| Compound | Symmetry | Method | Heat of formation [eV/atom] |
|---|---|---|---|
| Co₂MgY₃ | P4/mmm | r2SCAN | -0.13 |
| CaCu₂Ga₃ | P6/mmm | r2SCAN | -0.34 |
| YPd2Ag | Fm-3m | r2SCAN | -0.63 |
| Au₆CuSn | C2/m | r2SCAN | 0.01 |
| CaCuVTe3 | P21/m | r2SCAN+rVV10 | -0.83 |
| ordered Hf₀.₅Zr₀.₅W₂ | F-43m | r2SCAN | -0.15 |
| HgO₆SrTi₂ | C2/c | r2SCAN | -2.74 |
| ordered Ga₀.₅Al₀.₅Se | I4/mcm | r2SCAN | -0.68 |
| Al₂Ga₇Zn₂ | C2/m | r2SCAN | 0.12 |
| Hf4NbIn3 | P4/mmm | r2SCAN | -0.16 |
| BaRuGaP | P4/nmm | r2SCAN | -0.77 |
| Sc6InSn | P4/mmm | r2SCAN | -0.43 |
| Au₂In₅Y₄ | P2/m | r2SCAN | -0.70 |
| K₃Mo₄O₁₃F·3H₂O | P-1 | r2SCAN | -1.90 |
| CrF₆GaRb₂ | Fm-3m | r2SCAN+U | -2.81 |
| CN₂S₃Sc₆ | C2/m | r2SCAN | -1.94 |
| C10H4F2O2S | Pnma | r2SCAN+rVV10 | -0.27 |
| GaTa₃ | Cmcm | r2SCAN | -0.18 |
| BiInN₂Zr₄ | P-6m2 | r2SCAN | -1.11 |
| Rh₅SrY₄ | P4/mmm | r2SCAN | -0.73 |
| Ba₄Cu₅FeO₁₄Y₂ | Cmmm | r2SCAN+U | -2.17 |
| Ni₂PtRb₂S₄ | Fmmm | r2SCAN | -0.86 |
| CsLiNaSb | P2₁/m | r2SCAN+rVV10 | -0.62 |
| Fe₂Na₈O₇ | P2₁/c | r2SCAN+U | -1.65 |